First-principles data

According to r²SCAN+SOC, the (110) surface plane of TaIr₄Al₅ (No. 123) (8.3 Å thin film) (remark: doubtful: it includes the strain energy of another functional's geometry) has a specific surface energy of 2.2 J/m^2.
According to DFT (r2SCAN), Sn substituting for P (4-fold site) in MgP4 (P21/c) (1 in 32) has a net spin magnetization integrated over the cell of 1 Bohr magnetons and a largest single-site spin moment (m_max) of 0.185 Bohr magnetons.